Simulation summary

Q: What does r2SCAN give for a (0001)-oriented film of SiO2 (film thickness ~7 Å)?
A: The electron affinity is 4.71 eV.